## bare Ru(0001) surface, dimethylbis(methylcyclopentadienyl)hafnium adsorbed on a full inhibitor layer of aniline (bound by aniline → C6H6N* + ½ H2; 1.9 per nm²), slab cell with a surface area of 1.57 nm²
rev-vdW-DF2//r²SCAN+rVV10 results
remark: not checked against measurements
ΔE_ads for the molecularly adsorbed state (negative = stable): -0.83 eV

## clean TiN(100), WOCl4 adsorbed on a full inhibitor layer of aniline (bound by aniline → C6H6N* + ½ H2; 4.5 per nm²), slab cell with a surface area of 1.78 nm²
rev-vdW-DF2//r²SCAN+rVV10 results
remark: not checked against measurements; the adsorbed precursor is ionized, so this holds only at about one per cell
ΔE_ads for the molecularly adsorbed state (negative = stable): -0.79 eV

## Mo(110) surface covered by half a monolayer of oxygen on triply coordinated sites in a (2×1) pattern, bis(cyclopentadienyl)ruthenium adsorbed, slab cell with a surface area of 1.12 nm²
r²SCAN+rVV10 results
remark: not checked against measurements
ΔE_ads for the molecularly adsorbed state (negative = stable): -0.84 eV

## OH-terminated amorphous HfO2 (6.7 OH nm⁻²), tetraisopropoxohafnium adsorbed on a full inhibitor layer of (dimethylamino)trimethylsilane (bound by SiMe3(NMe2) + H* → SiC3H9* + C2H7N; 2.5 per nm²), slab cell with a surface area of 1.19 nm²
optB88-vdW//r²SCAN+rVV10 results
remark: not checked against measurements; crowded by its periodic images; one patch of a glass that a learned potential made
ΔE_ads for the molecularly adsorbed state (negative = stable): -1.46 eV

## distorted cubic TaN(100), bare, pentakis(dimethylamido)tantalum adsorbed on a full inhibitor layer of bis(dimethylamino)dimethylsilane (bound by SiMe2(NMe2)2 → SiC4H12N* + C2H6N*; 1.3 per nm²), less one molecule per cell,, slab cell with a surface area of 1.54 nm²
optB88-vdW//r²SCAN+rVV10 results
remark: not checked against measurements; its electronic state is in doubt; the ideal slab's distortion is peculiar to this cell
ΔE_ads for the molecularly adsorbed state (negative = stable): -1.84 eV

## bare W(110) surface, (cyclopentadienyl)tris(dimethylamido)zirconium adsorbed on a full inhibitor layer of butanethiol (bound by BuSH → C4H9S* + ½ H2; 6.1 per nm²), less one molecule per cell,, slab cell with a surface area of 1.48 nm²
r²SCAN+rVV10 results
remark: not checked against measurements; the reference layer relaxed to a lower form
ΔE_ads for the molecularly adsorbed state (negative = stable): -0.64 eV

## a-Al2O3 with 7.2 F/nm², tetrakis(tert-butoxo)hafnium adsorbed, slab cell with a surface area of 2.22 nm²
optB88-vdW//r²SCAN+rVV10 results
remark: not checked against measurements; includes a rearrangement of the surface; one patch of a glass that a learned potential made; the slab has a lower form
ΔE_ads for the molecularly adsorbed state (negative = stable): -2.84 eV

## amorphous SiO2 with 4.1 OH per nm², H2 adsorbed on a full inhibitor layer of dichlorodimethylsilane (bound by SiMe2Cl2 + H* → SiC2H6Cl* + HCl; 2.8 per nm²), 1.45 nm² cell
ωB97M-V//r²SCAN+rVV10 results
remark: r2SCAN+rVV10 missed its lab check on layers' densities and losses; one patch of a glass that a learned potential made; the slab has a lower form
ΔE_ads for the molecularly adsorbed state (negative = stable): -0.09 eV

## bare Cu(111) surface, H2O adsorbed on a full inhibitor layer of benzenethiol (bound by PhSH → C6H5S* + ½ H2; 5.4 per nm²), slab cell with a surface area of 1.48 nm²
RPBE//r²SCAN+rVV10 results
remark: r2SCAN+rVV10 missed its lab check on layers' densities and losses; includes a rearrangement of the surface
ΔE_ads for the molecularly adsorbed state (negative = stable): 0.80 eV

## amorphous InGaZnO4 with 6.9 OH per nm², tetrakis(tert-butoxo)hafnium adsorbed, 2.33 nm² cell
HSE06-D3(BJ)//r²SCAN+rVV10 results
remark: not checked against measurements; includes a rearrangement of the surface; one patch of a glass that a learned potential made; the adsorbed molecule has a nearly broken bond; the slab has a lower form
ΔE_ads for the molecularly adsorbed state (negative = stable): -2.65 eV

## bare Pt(111), MoO2Cl2 adsorbed on a full inhibitor layer of butylphosphonic acid (bound by BuPO3H2 → PC4H10O3* + ½ H2; 4.8 per nm²), 1.67 nm² cell
optB88-vdW//r²SCAN+rVV10 results
remark: not checked against measurements
ΔE_ads for the molecularly adsorbed state (negative = stable): -0.73 eV

## Cu2O(100) with 5.6×10¹⁴ cm⁻² bridging OH (copper native oxide model), HfCl4 adsorbed on a full inhibitor layer of acetic acid (bound by AcOH + OH* → C2H3O2* + H2O; 5.6 per nm²), slab cell with a surface area of 1.43 nm²
r²SCAN+rVV10 results
remark: not checked against measurements
ΔE_ads for the molecularly adsorbed state (negative = stable): -1.84 eV